Simulation summary

IrSi (space group Pnma), P hopping between interstitial positions, stable configuration: substitutional P on the Si sublattice plus the ejected Si atom by RPBE on rescaled r2SCAN geometries (remark: not checked against measurements; the lowest interstitial has a host atom off its site, which may take a high barrier to reach; in the undisturbed crystal it would dissolve less, bind to vacancies more strongly and perhaps move faster; one hop wasn't confirmed by a DFT saddle, so a barrier may be higher) → Em along [010] (no ZPE) 1.10 eV, migration energy Em along [010] including r2SCAN ZPE 1.08 eV